Computed values

compound & space group & system & theory & calculated band gap [eV] \\
\hline
cubic Hf$_2$C & Fd$\bar{3}$m, No. 227 & spin-paired calculation & r2SCAN & 0.00 \\
MgCd4Se5 & I-4 & - & DD-r2SCANH with spin-orbit coupling & 2.28 \\
Cr3Te4 & C2/m & - & r2SCAN & 0.00 \\
orthorhombic AgZnGaSe$_3$ & C222$_1$, No. 20 & - & r2SCAN & 1.01 \\
tetragonal Sr$_2$GaO$_3$Br & P4/nmm, No. 129 & - & HSE06 & 4.00 \\
monoclinic CdSe$_2$O$_5$ & C2/c, No. 15 & - & HSE06 & 4.62 \\
monoclinic OsVTe$_3$ & P2$_1$/m, No. 11 & - & HSE06 & 0.00 \\
triclinic ordered Hf$_{0.25}$Ti$_{0.75}$O$_2$ & P$\bar{1}$, No. 2 & - & DD-RSH-CAM with spin-orbit coupling & 4.86 \\
orthorhombic Ag$_2$SnTe$_2$S & Cmc2$_1$, No. 36 & - & HSE06 & 0.59 \\
rhombohedral Bi$_2$MgHfO$_6$ & R3, No. 146 & - & G0W0 with spin-orbit coupling & 4.06 \\
Sc16Ge15SiO56 & R-3m & - & HSE06 & 5.57 \\
tetragonal TiIn & P4/mmm, No. 123 & - & r2SCAN+rVV10 & 0.00 \\
La2N2S & C2/c & - & HSE06 & 1.29 \\
monoclinic Cu$_2$HgSiSe$_2$S$_2$ & C2, No. 5 & - & HSE06 & 1.20 \\
CaBi4O9 & P2/c & - & G0W0 with spin-orbit coupling & 2.29 \\
rhombohedral BiScS$_3$ & R3c, No. 161 & - & r2SCAN+rVV10 & 1.89 \\